Calculated properties

According to r²SCAN, a (100) slab of Zr5O2 (C2/c) has a surface energy of 1.89 J/m². According to r2SCAN+rVV10, pyrite-type CdSe2 (Pa-3) has a volume of 24.4 Å³ per atom. According to r²SCAN, AuCuS3 (C2/c) (element: Au) has a mean screening shift of Au 4f7/2 of 0.12 eV. At the r²SCAN level, a (100) slab of Ir4NaSb12 (Im-3) shows a work function of 4.65 eV. According to r2SCAN+rVV10, Sn4Ca3SrO12 (Pm) has a magnetic moment of 0.00 μB per atom. According to r2SCAN+rVV10, CePd5Ag2 (I4/mmm) has a volume of 16.5 Å³ per atom. At the derived from AMSET without the carriers' screening of phonons (r2SCAN's bands fitted to HSE06's, with spin-orbit coupling), and from the phonons' Boltzmann equation (r2SCAN) level, Sc3InS6 (R3) shows a peak figure of merit with electrons at 600 K for the lattice scaled from 300 K of 0.305. According to r²SCAN, Zr2SnC MAX phase (P63/mmc) has a formation energy of -0.88 eV per atom. At the r2SCAN+U level, Ba3Mn2RuO9 (C2/m) shows a bulk modulus of 107 GPa. At the r2SCAN+rVV10 level, AlB2-type magnesium diboride shows a formation energy of -0.19 eV per atom. As measured, it has a formation enthalpy of -13.3 kcal/mol, or -0.192 eV/atom (298 K). At the HSE06 level, Zn2Hg2Te3S (C2) shows a calculated band gap of 0.99 eV. At the r²SCAN level, YGe64 (P-43m) shows a shear modulus of 34 GPa and a Young's modulus of 86 GPa.